DFT results

Within DFT-PBE, NbCu3SeS3 (R3m) is found to have an average volume per atom of 21.8 Å³ per atom.
Within DFT-PBEsol, Mo substituting for Ta in Li2TaSbO6 (R3) (1 in 4) is found to have a total magnetization of the cell of 0.998 Bohr magnetons and a maximum local spin moment of 0.639 Bohr magnetons.
bcc K(110) surface (18.7 Å thick film) was studied in DFT-PBE, where its γ_surf equals 0.10 J/m². As measured, K (bcc, Im-3m) has a mean surface energy of 0.149 J/m².
Within HSE03, a two-dimensional crystal of ZrSnS4 is found to have a VBM depth below vacuum of 7.02 eV.
A substitutional Nb impurity at the Cr site (NbCr) in Cr3Si (Pm-3n) (with 16.7% niobium) was studied in DFT-PBEsol, where its D(E) averaged from about 0.4 eV below to about 0.4 eV above EF equals 0.654 states/eV per atom.
Within DFT-PBEsol, Al2Cu3Co3(10-10) surface (R-3m) (5.8 Å thick film) is found to have a γ_surf of 2.27 J/m².
α-Mg3Sb2 was studied in DFT-PBEsol, where its calculated gap between the highest occupied and lowest unoccupied levels equals 0.080 eV.
Within DFT-PBEsol, chalcopyrite GaCuSe2(110) surface (5.9 Å thick film) is found to have an electron affinity (EA) of 4.76 eV. In experiments on GaCuSe2 (I-42d), the electron affinity is 4 eV.
A neutral O-site vacancy (VO) (next to 2 Al and 1 Sc) in Al3ScO6 (Cm) (simulation box of 30 atoms) was studied in DFT-HSE06 (remark: doubtful), where its calculated largest eigenvalue gap in the neighborhood of the Fermi level equals 2.810 eV.
AlCu2Au (Pmmm) was studied in DFT-PBEsol, where its heat of formation equals -0.19 eV/atom.
Within PET-OMat-S (machine-learned potential), rutile HfO2(001) surface (6.4 Å thick film) is found to have a γ_surf of 1.52 J/m².
A substitutional Sb impurity at the Sn site (SbSn) in SnTiSe4 (P2/m) (substituted fraction x = 1/4) was studied in PET-OMat-S (machine-learned potential) (remark: doubtful: it includes the strain energy of another functional's geometry), where its substitution energy E_sub equals 0.32 eV.